Calculated properties

the gas-phase abstraction Rh(EtCp)(CO)2 + F → Rh(cyclo[C(CHCH3)CHCHCHCH])(CO)2 + HF was studied in PBE0-D3(BJ)//ωB97X-D3(BJ) (remark: the same calculation in ωB97M-V missed its lab check on transition metals' reaction enthalpies), where its reaction enthalpy at 298 K equals -198.7 kJ/mol.
the gas-phase reaction Ru(dmpd)2 + Si(NH2)4 → Ru(dmpd)(NH2) + Si(NH2)3(CH(C(CH2)(CH3))2) (second reactant: a molecular model of an amino group; surface modeled: silicon nitride; dmpd: 2,4-dimethylpentadienyl) was studied in PW6B95-D3(BJ)//ωB97X-D3(BJ) (remark: not checked against measurements), where its reaction enthalpy at 298 K equals 247.2 kJ/mol.
the gas-phase proton-transfer reaction TiCl3F + HCl → TiCl4 + HF was studied in PBE0-D3(BJ)//ωB97X-D3(BJ) (remark: the same calculation in ωB97M-V missed its lab check on transition metals' reaction enthalpies), where its reaction enthalpy at 298 K equals 20.5 kJ/mol.
the gas-phase protolysis In(CH3)3 + CH3CH2OH → In(CH3CH2O)(CH3)2 + CH4 was studied in PBE0-D3(BJ)//ωB97X-D3(BJ), where its reaction enthalpy at 298 K equals -68.4 kJ/mol.
Within PW6B95-D3(BJ)//ωB97X-D3(BJ), the gas-phase ligand exchange Mo(CH2CHCH2)4 + BH3 → MoH(CH2CHCH2)3 + BH2CH2CHCH2 (remark: not checked against measurements) is found to have a reaction enthalpy at 298 K of 30.1 kJ/mol.
Within PBE0-D3(BJ)//ωB97X-D3(BJ), the gas-phase protolysis HfI4 + CH3CH2OH → Hf(CH3CH2O)I3 + HI (remark: the same calculation in ωB97M-V missed its lab check on transition metals' reaction enthalpies) is found to have a reaction enthalpy at 298 K of -20.6 kJ/mol.
Within ωB97M-V//ωB97X-D3(BJ), the gas-phase oxidative addition Cu(hfac) + HCl → CuH(hfac)Cl (hfac: hexafluoroacetylacetonate) (remark: this method missed its lab check on transition metals' reaction enthalpies; a species has a lower, rearranged form; a species is a high-lying triplet, not what would really form) is found to have a reaction enthalpy at 298 K of 172.5 kJ/mol, a Gibbs energy of reaction at 100 °C and 1 bar of 216.7 kJ/mol, a Gibbs energy of reaction at 200 °C and 1 bar of 228.9 kJ/mol, a Gibbs energy of reaction at 300 °C and 1 bar of 240.9 kJ/mol and a Gibbs energy of reaction at 400 °C and 1 bar of 252.7 kJ/mol.
Within PBE0-D3(BJ)//ωB97X-D3(BJ), the vapor-phase ligand metathesis of NiCl2 with SiH2Cl2 giving NiHCl and SiHCl3 (remark: not checked against measurements) is found to have a reaction enthalpy at 298 K of 51.1 kJ/mol.
the gas-phase ligand exchange SiH2(CH3)2 + BH3 → SiH3CH3 + BH2CH3 was studied in ωB97M-V//ωB97X-D3(BJ) (remark: not checked against measurements), where its reaction enthalpy at 298 K equals -12.8 kJ/mol, its Gibbs energy of reaction at 100 °C and 1 bar equals -19.5 kJ/mol, its Gibbs energy of reaction at 200 °C and 1 bar equals -21.2 kJ/mol, its Gibbs energy of reaction at 300 °C and 1 bar equals -22.8 kJ/mol and its Gibbs energy of reaction at 400 °C and 1 bar equals -24.4 kJ/mol.
the gas-phase reaction between BBr3 and SiHCl yielding the insertion product BBr2SiHBrCl was studied in r2SCAN-D4//ωB97X-D3(BJ), where its reaction enthalpy at 298 K equals -221.2 kJ/mol.
the gas-phase ligand exchange ScCp2Cl + Al(CH3)3 → Sc(CH3)Cp2 + Al(CH3)2Cl was studied in r2SCAN-D4//ωB97X-D3(BJ) (remark: not checked against measurements), where its reaction enthalpy at 298 K equals 63.5 kJ/mol.
Within PBE0-D3(BJ)//ωB97X-D3(BJ), the vapor-phase ligand metathesis of Ga(C2H5)2(CH3) with Al(CH3)3 giving Ga(C2H5)(CH3)2 and Al(C2H5)(CH3)2 (remark: not checked against measurements) is found to have a reaction enthalpy at 298 K of 2.6 kJ/mol.